Calculated properties

compound & symmetry & theory & remark & result \\
\hline
stannite Cu2FeSnS4 & - & BEEF-vdW & not the ground state & largest local spin magnetic moment μ_spin 3.173 Bohr magnetons \\
FrCuCl3 & C2/c, No. 15 & PBEsol+SOC & - & largest local spin magnetic moment μ_spin 0.497 Bohr magnetons; maximum absolute site-resolved orbital moment m_orb 0.048 Bohr magnetons \\